HSE06 gives monoclinic MnCeLi2Cl8 (space group No. 10) a computed electronic band gap of a single layer of 1.56 eV.
HSE06 gives NbSe2Br2 (space group P-1) a computed electronic band gap of a single layer of 2.09 eV.
HSE06 predicts that orthorhombic NaH2Cl (space group No. 63) has a computed electronic band gap of a single layer of 7.35 eV.
r²SCAN+rVV10 gives monoclinic SnPt2S6 (space group No. 12) a computed electronic band gap of a single layer of 1.72 eV, a computed smallest direct gap of the isolated layer of 2.12 eV and a computed monolayer band gap with spin-orbit coupling of 1.74 eV.
r²SCAN+rVV10 gives triclinic SnI4O12 (space group No. 2) a computed electronic band gap of a single layer of 3.39 eV, a computed smallest direct gap of the isolated layer of 3.52 eV and a computed monolayer band gap with spin-orbit coupling of 3.36 eV.
HSE06 gives orthorhombic Hf(SO4)2·4H2O (space group No. 70) a computed electronic band gap of a single layer of 6.43 eV.
r²SCAN+rVV10 gives tetragonal CrCu2S4 (space group No. 111) a computed electronic band gap of a single layer of 0.47 eV and a computed smallest direct gap of the isolated layer of 0.86 eV.
HSE06 predicts that monoclinic VAlTe2O8 (space group No. 14) has a computed electronic band gap of a single layer of 4.53 eV.
HSE06 predicts that monoclinic BiSbAs (space group No. 12) has a computed electronic band gap of a single layer of 1.32 eV.
HSE06 gives W4PCl11 (space group P1) a computed electronic band gap of a single layer of 1.36 eV.
r²SCAN+rVV10 gives rhombohedral Sn2TeSe2 (space group No. 166) a computed electronic band gap of a single layer of 0.00 eV.
r²SCAN+rVV10 predicts that orthorhombic Fe2Se (space group No. 63) has a computed electronic band gap of a single layer of 0.00 eV.
r²SCAN+rVV10 predicts that monoclinic PtMnSe4 (space group No. 12) has a computed electronic band gap of a single layer of 0.72 eV, a computed smallest direct gap of the isolated layer of 0.85 eV and a computed monolayer band gap with spin-orbit coupling of 0.57 eV.
HSE06 gives C6H4CuN5 (space group P-1) a computed electronic band gap of a single layer of 3.06 eV.
HSE06 gives PdVSe4 (space group Cm) a computed electronic band gap of a single layer of 0.50 eV.
HSE06 gives tetragonal FeCa2O3Br (space group No. 129) a computed electronic band gap of a single layer of 3.88 eV.